Calculated properties

crystal & symmetry & system & method & remark & specific surface energy [J m⁻²] \\
\hline
beryllium cadmium zinc phosphide (BeCdZn2P4) & #4 & (111) facet & r2SCAN & - & 0.7 \\
magnesium cadmium arsenide (Mg2CdAs2) & #73 & (010) facet & r2SCAN & - & 0.7 \\
cesium telluride (Cs8Te) & #87 & (210) facet & r2SCAN & perhaps lowered by a distortion & 0.1 \\
mercury selenide (Hg2Se) & #63 & (112) facet & r2SCAN+D4 & perhaps lowered by a distortion & 0.3 \\
MoTcB4 & Pmmn & (012) surface & r2SCAN & - & 3.1 \\
V2C & Pbcn & (110) surface & r2SCAN & - & 3.3 \\
strontium lanthanum titanium nitride (Sr3LaTi4N8) & #99 & (001) facet & r2SCAN & - & 0.8 \\
technetium silicide (Tc5Si3) & #140 & (111) facet & PBEsol & - & 2.6 \\